First-principles data

formula & symmetry & case & method & result \\
\hline
HfZrO4 & Cmmm & interstitial Mn & r2SCAN & net atomic charge of Mn from Bader analysis, defect charge state +4 1.94 e; net atomic charge of Mn from Bader analysis, defect charge state +3 1.73 e; net atomic charge of Mn from Bader analysis, defect charge state +2 1.43 e; net atomic charge of Mn from Bader analysis, defect charge state +1 1.13 e; net atomic charge of Mn from Bader analysis, defect charge state -3 -0.16 e \\
α-TeO$_{2}$ & P4$_{1}$2$_{1}$2 & manganese-on-tellurium substitution & r2SCAN & net atomic charge of Mn from Bader analysis, defect charge state +3 2.08 e; net atomic charge of Mn from Bader analysis, defect charge state +2 2.04 e; net atomic charge of Mn from Bader analysis, defect charge state 0 1.92 e; net atomic charge of Mn from Bader analysis, defect charge state -1 1.77 e; net atomic charge of Mn from Bader analysis, defect charge state -2 1.54 e \\